Computed values

According to PBE0-D3(BJ)//ωB97X-D3(BJ), the gas-phase dissociative electron attachment e⁻ + CNMe → NMe + C⁻ (parent molecule: methyl isocyanide) (remark: not checked against measurements) has a reaction threshold energy from thermochemistry at 0 K of 7.23 eV.
According to PBE0-D3(BJ)//ωB97X-D3(BJ), gas-phase negative ion formation via e⁻ + RhHCl → RhH⁻ + Cl (remark: not checked against measurements) has a reaction threshold energy from thermochemistry at 0 K of 2.37 eV.
According to B2GP-PLYP-D3(BJ)//ωB97X-D3(BJ), the reaction CHF$_{2}$CHF$_{2}$(g) + e⁻ → CHF$_{2}$CF$_{2}$⁺(g) + H(g) + 2e⁻ (parent molecule: 1,1,2,2-tetrafluoroethane) (remark: this method's mean absolute error is over its lab check's limit) has a reaction threshold energy from thermochemistry at 0 K of 13.23 eV.
According to B2GP-PLYP-D3(BJ)//ωB97X-D3(BJ), the gas-phase ion-pair formation e⁻ + WCl5(OiPr) → WCl4(OiPr)⁺ + Cl⁻ + e⁻ (remark: not checked against measurements) has a reaction threshold energy from thermochemistry at 0 K of 6.61 eV.
According to CCSD(T)//ωB97X-D3(BJ), the gas-phase dissociative electron attachment e⁻ + AlMe → Al⁻ + CH3 (remark: not checked against measurements) has a reaction threshold energy from thermochemistry at 0 K of 2.61 eV.
According to r²SCAN-D4//ωB97X-D3(BJ), the EI fragmentation W(C$_{2}$H$_{4}$)(CO)$_{5}$ + e⁻ → [C$_{2}$H$_{4}$]⁺ + W(CO)$_{5}$ + 2e⁻ (gas phase) (remark: not checked against measurements) has a reaction threshold energy from thermochemistry at 0 K of 11.61 eV.
At the CCSD(T)//ωB97X-D3(BJ) level, the gas-phase dissociative electron attachment e⁻ + NbO(OMe)2 → Nb(OMe)2 + O⁻ (remark: not checked against measurements; some of this molecule's thresholds have a large triples correction) shows a reaction threshold energy from thermochemistry at 0 K of 5.91 eV.
At the PBE0-D3(BJ)//ωB97X-D3(BJ) level, the gas-phase dissociative ionization e⁻ + Hf(MeCp)(NMe2) → Hf(MeCp) + NMe2⁺ + 2 e⁻ (remark: not checked against measurements; a ground state's spin is unsure; the ion is taken intact, though it has a lower isomer) shows a reaction threshold energy from thermochemistry at 0 K of 12.45 eV.
According to PBE0-D3(BJ)//ωB97X-D3(BJ), the gas-phase ion-pair formation e⁻ + LaCl2(OMe) → LaCl(OMe)⁺ + Cl⁻ + e⁻ (remark: not checked against measurements) has a reaction threshold energy from thermochemistry at 0 K of 7.04 eV.
According to PBE0-D3(BJ)//ωB97X-D3(BJ), the gas-phase dissociative electron attachment e⁻ + GaMe2Cl → GaMeCl + CH3⁻ (remark: not checked against measurements) has a reaction threshold energy from thermochemistry at 0 K of 3.17 eV.
At the ωB97M-V//ωB97X-D3(BJ) level, the gas-phase dissociative ionization e⁻ + TiF4(NCMe) → TiF4 + MeCN⁺ + 2 e⁻ (NCMe: acetonitrile) (remark: not checked against measurements) shows a reaction threshold energy from thermochemistry at 0 K of 12.38 eV.
According to B2GP-PLYP-D3(BJ)//ωB97X-D3(BJ), the gas-phase dissociative ionization e⁻ + Ta(NtBu)(NEtMe)3 → Ta(NEtMe)3 + NtBu⁺ (rearranged) + 2 e⁻ (remark: not checked against measurements) has a reaction threshold energy from thermochemistry at 0 K of 12.51 eV.
According to r²SCAN-D4//ωB97X-D3(BJ), the gas-phase dissociative ionization e⁻ + SnMe2(CF3) → SnMe2⁺ + CF3 + 2 e⁻ (remark: not checked against measurements) has a reaction threshold energy from thermochemistry at 0 K of 9.25 eV.
According to B2GP-PLYP-D3(BJ)//ωB97X-D3(BJ), the gas-phase dissociative ionization e⁻ + Al(CH2SiMe3)Cl2 → AlCl2⁺ + CH2SiMe3 + 2 e⁻ (remark: not checked against measurements) has a reaction threshold energy from thermochemistry at 0 K of 11.43 eV.
At the r²SCAN-D4//ωB97X-D3(BJ) level, the gas-phase dissociative electron attachment e⁻ + Co(SiH3)(CO) → Co(SiH3)⁻ + CO (remark: not checked against measurements; a ground state's spin is unsure) shows a reaction threshold energy from thermochemistry at 0 K of 0.76 eV.
According to r²SCAN-D4//ωB97X-D3(BJ), the polar dissociation of an isolated BCl$_{2}$(OH) molecule to BCl$_{2}$⁺ and OH⁻ by electron impact (remark: not checked against measurements) has a reaction threshold energy from thermochemistry at 0 K of 11.90 eV.
According to B2GP-PLYP-D3(BJ)//ωB97X-D3(BJ), the gas-phase ion-pair formation e⁻ + GaCl3(thf) → GaCl2(thf)⁺ + Cl⁻ + e⁻ (thf: tetrahydrofuran) (remark: not checked against measurements) has a reaction threshold energy from thermochemistry at 0 K of 7.23 eV.
At the ωB97M-V//ωB97X-D3(BJ) level, the gas-phase dissociative ionization e⁻ + GaMe2(SiCl3) → GaMe2 + SiCl3⁺ + 2 e⁻ (remark: not checked against measurements) shows a reaction threshold energy from thermochemistry at 0 K of 10.89 eV.
At the PBE0-D3(BJ)//ωB97X-D3(BJ) level, the gas-phase dissociative ionization e⁻ + tBuNH2 → (CH3)2CNH2⁺ + CH3 + 2 e⁻ (parent molecule: tert-butylamine) shows a reaction threshold energy from thermochemistry at 0 K of 8.57 eV.
At the PBE0-D3(BJ)//ωB97X-D3(BJ) level, the gas-phase dissociative electron attachment e⁻ + SnMe3(Me-amd) → SnMe3⁻ + Me-amd (Me-amd: N,N'-dimethylacetamidinato) (remark: not checked against measurements) shows a reaction threshold energy from thermochemistry at 0 K of 1.52 eV.
According to PBE0-D3(BJ)//ωB97X-D3(BJ), the gas-phase dissociative ionization e⁻ + HfCl2(OtBu) → HfCl(OtBu)⁺ + Cl + 2 e⁻ (remark: not checked against measurements) has a reaction threshold energy from thermochemistry at 0 K of 11.70 eV.
At the B2GP-PLYP-D3(BJ)//ωB97X-D3(BJ) level, the gas-phase ion-pair formation e⁻ + Mo(C4H6) → Mo⁻ + 1,3-C4H6⁺ + e⁻ (ligand: butadiene) (remark: not checked against measurements; a ground state's spin is unsure) shows a reaction threshold energy from thermochemistry at 0 K of 9.65 eV.
According to CCSD(T)//ωB97X-D3(BJ), the gas-phase dissociative electron attachment e⁻ + Se(OH)(OiPr) → Se(OH)⁻ + OiPr (remark: not checked against measurements) has a reaction threshold energy from thermochemistry at 0 K of 0.83 eV.
According to ωB97M-V//ωB97X-D3(BJ), the process TaBr$_{2}$(g) + e⁻ → TaBr(g) + Br⁺(g) + 2e⁻ (remark: not checked against measurements; includes a large, rough spin-orbit shift; a ground state's spin is unsure) has a reaction threshold energy from thermochemistry at 0 K of 15.91 eV.